Calculated properties

| Crystal | Space group | Method | Remark | Result |
|---|---|---|---|---|
| UGeI6 | C2/m, #12 | HSE06 | - | calculated smallest valence-to-conduction band separation at the same k-point 2.17 eV |
| PaPuMoO6 | P-31c | HSE06 | - | calculated smallest valence-to-conduction band separation at the same k-point 1.02 eV |
| C10H10Cl5FeN2 | Ama2 | HSE06 | - | calculated smallest valence-to-conduction band separation at the same k-point 2.95 eV |
| Na3Ho3SnS8 | R-3m, #166 | HSE06 | 4f levels left out | calculated smallest valence-to-conduction band separation at the same k-point 1.70 eV; calculated energy gap including spin-orbit interaction 1.64 eV; calculated lowest direct bandgap including spin-orbit interaction 1.64 eV |
| Na3MoO3N | Pmn21, #31 | GW (G₀W₀@r2SCAN) | - | calculated smallest valence-to-conduction band separation at the same k-point 6.30 eV; Z_VBM 0.77; QP weight at the CBM 0.85; calculated energy gap including spin-orbit interaction 6.13 eV; calculated lowest direct bandgap including spin-orbit interaction 6.30 eV |
| Li4V2OF7 | Cm, #8 | HSE06 | - | calculated smallest valence-to-conduction band separation at the same k-point 1.36 eV |
| CsThSe2Cl | P21/m, #11 | HSE06 | - | calculated smallest valence-to-conduction band separation at the same k-point 3.25 eV; calculated energy gap including spin-orbit interaction 3.09 eV; calculated lowest direct bandgap including spin-orbit interaction 3.14 eV |
| RbCa2Ta3O10 | P4/mmm | GW (G₀W₀@r2SCAN) | - | calculated smallest valence-to-conduction band separation at the same k-point 4.78 eV; Z_VBM 0.76; QP weight at the CBM 0.82; calculated energy gap including spin-orbit interaction 4.28 eV; calculated lowest direct bandgap including spin-orbit interaction 4.72 eV |
| Rb3NdTm2Se6 | C2/m | HSE06 | 4f levels left out | calculated smallest valence-to-conduction band separation at the same k-point 3.21 eV |
| Na2CuMnF8 | C2/m, #12 | HSE06 | - | calculated smallest valence-to-conduction band separation at the same k-point 4.34 eV |
| K3TcO3 | Cmcm, #63 | HSE06 | - | calculated smallest valence-to-conduction band separation at the same k-point 3.21 eV |
| DyCrO4 | I4122, #98 | r2SCAN+U | 4f levels left out | calculated smallest valence-to-conduction band separation at the same k-point 0.62 eV |
| Rb2TcIBr5 | I4mm, #107 | HSE06 | - | calculated smallest valence-to-conduction band separation at the same k-point 2.29 eV |
| C12H14N2O | P-1 | HSE06 | - | calculated smallest valence-to-conduction band separation at the same k-point 2.23 eV; calculated energy gap including spin-orbit interaction 2.20 eV |
| SrBi2F8 | C2/m, #12 | HSE06 | - | calculated smallest valence-to-conduction band separation at the same k-point 5.95 eV; calculated energy gap including spin-orbit interaction 5.12 eV; calculated lowest direct bandgap including spin-orbit interaction 5.13 eV |
| Ba(C2H2O4)(C2O4)·2H2O | C2/c, #15 | r2SCAN+rVV10 | - | calculated smallest valence-to-conduction band separation at the same k-point 3.79 eV |
| CsZnCrSe3 | P21/m | HSE06 | - | calculated smallest valence-to-conduction band separation at the same k-point 1.75 eV |
| Bi6MnTe10 | R-3m, #166 | HSE06 | - | calculated smallest valence-to-conduction band separation at the same k-point 0.91 eV |
| BaCuScSeS2 | Cmcm | HSE06 | - | calculated smallest valence-to-conduction band separation at the same k-point 1.80 eV; calculated energy gap including spin-orbit interaction 1.60 eV |
| AgBi2F8 | C2/m | HSE06 | - | calculated smallest valence-to-conduction band separation at the same k-point 1.92 eV; calculated energy gap including spin-orbit interaction 1.74 eV |
| Rb2Mn2(SO4)3 langbeinite | - | HSE06 | - | calculated smallest valence-to-conduction band separation at the same k-point 6.24 eV |
| YGaTeO6 | P-31c | HSE06 | - | calculated smallest valence-to-conduction band separation at the same k-point 5.39 eV; calculated energy gap including spin-orbit interaction 5.33 eV; calculated lowest direct bandgap including spin-orbit interaction 5.38 eV |
| BaAgBiTe3 | P21/m | HSE06 | - | calculated smallest valence-to-conduction band separation at the same k-point 1.39 eV; calculated energy gap including spin-orbit interaction 0.53 eV; calculated lowest direct bandgap including spin-orbit interaction 0.62 eV |
| Li6O(AsO4)I | F-43m, #216 | HSE06 | - | calculated smallest valence-to-conduction band separation at the same k-point 5.43 eV; calculated energy gap including spin-orbit interaction 5.21 eV; calculated lowest direct bandgap including spin-orbit interaction 5.27 eV |
| Ba2NiH6 | Cmce, #64 | HSE06 | - | calculated smallest valence-to-conduction band separation at the same k-point 2.70 eV; calculated energy gap including spin-orbit interaction 2.68 eV |
| CoPO3F·3H2O | P-1, #2 | HSE06 | - | calculated smallest valence-to-conduction band separation at the same k-point 4.99 eV |
| Ag2TcBr4F2 | P-1 | HSE06 | - | calculated smallest valence-to-conduction band separation at the same k-point 2.36 eV |
| Ca4DyO(BO3)3 | Cm, #8 | HSE06 | 4f levels left out | calculated smallest valence-to-conduction band separation at the same k-point 6.23 eV |
| In5Cl9 | R-3c | r2SCAN+rVV10 | - | calculated smallest valence-to-conduction band separation at the same k-point 3.11 eV |
| MnCrGeO6 | P42nm, #102 | r2SCAN+U | - | calculated smallest valence-to-conduction band separation at the same k-point 0.94 eV |
| CaBiInBr6 | P-31c | HSE06 | - | calculated smallest valence-to-conduction band separation at the same k-point 3.11 eV; calculated energy gap including spin-orbit interaction 1.98 eV; calculated lowest direct bandgap including spin-orbit interaction 1.98 eV |
| Na3Pu3TaS8 | R-3m | HSE06 | - | calculated smallest valence-to-conduction band separation at the same k-point 0.85 eV |